First-principles data

HSE run on a C vacancy near the interface of SiO2 on the polar faces of 4H-SiC, 1.3 Å into the 4H-SiC from interface 1, the Si face, (0001), of 4H-SiC against SiO2, at a site bonded to 4 Si (remark: one site in one model; the defect moves or rebonds away from this site; includes a wider rearrangement of the stack; this method missed its lab check; includes rebonding) finished: vertical (+1 → 0) level relative to the valence band maximum of 4H-SiC = 2.83 eV, ionic relaxation energy in charge state 0 after a vertical transition from charge state +1 = 1.28 eV, vertical (0 → +1) level relative to the valence band maximum of 4H-SiC = 0.04 eV, ionic relaxation energy in charge state +1 after a vertical transition from charge state 0 = 1.51 eV, ΔQ (+1/0) = 7.0 amu^½ Å